Computed values

formula & system & functional & remark & result \\
\hline
Sc in place of one Al atom 2.8 Å below the Al-terminated RuAl(100) surface & - & BEEF-vdW on rescaled rev-vdW-DF2 geometries & the same calculation in rev-vdW-DF2 missed its lab check on pure metals & substitution energy of Sc for Al relative to bulk Sc and bulk Al 0.24 eV; energy of the impurity at this site relative to the same kind of site 5.8 Å deep (negative means more stable here) -0.01 eV \\
substitutional In at a lattice site 3.4 Å below the ferromagnetic Ni(100) surface & - & rev-vdW-DF2 & this method missed its lab check on pure metals & substitution energy of In for Ni (In referenced to gas-phase InH3 minus 3/2 H2, Ni to ferromagnetic bulk Ni) -1.83 eV; energy of the impurity at this site relative to the same kind of site 5.2 Å deep (negative means more stable here) 0.01 eV \\
Ag in place of one N atom 4.3 Å below the TiN(100) surface & - & RPBE on rescaled rev-vdW-DF2 geometries & the same calculation in rev-vdW-DF2 missed its lab check on pure metals & E_sub(Ag_N), references solid Ag and gaseous NH3 − 3/2 H2 7.40 eV \\
H in place of one Si atom 0.3 Å below the Si-terminated C49-TiSi2(021) surface & axes a < c < b, H sits at the side of the vacancy, whose formation is included & rev-vdW-DF2 & this method missed its lab check on pure metals; the real surface would probably be partly covered by its own adatoms & substitution energy of H for Si, H from gaseous ½ H2, Si returned to solid Si 0.46 eV; energy of the impurity at this site relative to the same kind of site 5.1 Å deep (negative means more stable here) -1.40 eV \\
Ru(10-11) slab with a single Nb-for-Ru substitution at 4.4 Å depth & - & RPBE on rescaled rev-vdW-DF2 geometries & the same calculation in rev-vdW-DF2 missed its lab check on pure metals & substitution energy of Nb for Ru relative to bulk Nb and bulk Ru -0.60 eV \\
substitutional Hf at the Si site 5.0 Å below the Si/Ti-terminated TiSi(210) surface & setting with a > c > b & r2SCAN+rVV10 on rescaled rev-vdW-DF2 geometries & the same calculation in rev-vdW-DF2 missed its lab check on pure metals & substitution energy of Hf for Si relative to bulk Hf and bulk Si 3.70 eV \\
Pt in place of one N atom in the top plane of the N-terminated ε-TaN(10-11) surface & Pt relaxes off the site & BEEF-vdW on rescaled rev-vdW-DF2 geometries & the same calculation in rev-vdW-DF2 missed its lab check on pure metals & E_sub(Pt_N), references solid Pt and gaseous NH3 − 3/2 H2 0.87 eV; energy of the impurity at this site relative to the same kind of site 4.8 Å deep (negative means more stable here) -5.72 eV \\
Sc in place of one Si atom in the top plane of the Co/Si-terminated CoSi2(110) surface & - & BEEF-vdW on rescaled rev-vdW-DF2 geometries & the same calculation in rev-vdW-DF2 missed its lab check on pure metals & substitution energy of Sc for Si relative to bulk Sc and bulk Si -0.67 eV; energy of the impurity at this site relative to the same kind of site 3.8 Å deep (negative means more stable here) -0.90 eV \\
Cu(100) slab with a single H-for-Cu substitution at 3.6 Å depth & H off-centre in the vacancy, vacancy formation energy included & BEEF-vdW on rescaled rev-vdW-DF2 geometries & the same calculation in rev-vdW-DF2 missed its lab check on pure metals & substitution energy of H for Cu, H from gaseous ½ H2, Cu returned to solid Cu 1.40 eV; energy of the impurity at this site relative to the same kind of site 5.4 Å deep (negative means more stable here) 0.03 eV \\
H in place of one Si atom 0.5 Å below the Si-terminated tetragonal MoSi2(112) surface & H sits at the side of the vacancy, whose formation is included & r2SCAN+rVV10 on rescaled rev-vdW-DF2 geometries & the same calculation in rev-vdW-DF2 missed its lab check on pure metals & substitution energy of H for Si, H from gaseous ½ H2, Si returned to solid Si 0.76 eV; energy of the impurity at this site relative to the same kind of site 4.4 Å deep (negative means more stable here) -1.67 eV \\
Pd on Ni's site in amorphous Ni50Zr50 & mean over sites & r2SCAN meta-GGA & not checked against measurements; a learned potential made the glass; only 2 sites gave a value & substitution energy relative to bulk Pd and bulk Ni -0.39 eV \\
Zn_Si defect 3.3 Å beneath the Ni/Si-terminated (010) surface of NiSi & unit cell with b < a < c & BEEF-vdW on rescaled rev-vdW-DF2 geometries & the same calculation in rev-vdW-DF2 missed its lab check on pure metals & substitution energy of Zn for Si relative to bulk Zn and bulk Si 0.60 eV; energy of the impurity at this site relative to the same kind of site 5.0 Å deep (negative means more stable here) -0.07 eV \\